Simulation summary

formula  symmetry  functional  X-ray linear dichroism (XLD) at the oxygen K edge [Mb]  BSE core-exciton binding energy of the first O K-edge peak [eV]
Rb2PO3F  Pnma  BSE on r²SCAN  4.55  0.9
rhombohedral Sr2Hf7O16  R-3  BSE on r²SCAN  1.02  0.9
monoclinic mercury(II) molybdate  C2/c  BSE on r²SCAN  2.14  0.3
La4Ti3O12  R-3  BSE on r²SCAN  0.50  1.0
monoclinic KDy(CO3)2  C2/c  BSE on r²SCAN  3.45  3.1
LiMgInO3  Imm2  BSE on r²SCAN  2.58  -0.4